Calculated properties

According to r²SCAN+rVV10, an unsupported (0001) nanosheet of 3 cation layers taken from the wurtzite polymorph of AlN (P6_3mc) (2×2 slab, F⁻ on the positive side and H⁺ on the negative side, each at a coverage of 3 per 33 Å²) (remark: not checked against measurements) has a d_1,2 (cation layers numbered from the P+ surface) of 2.492 Å and a d_2,3 (cation layers numbered from the P+ surface) of 2.494 Å.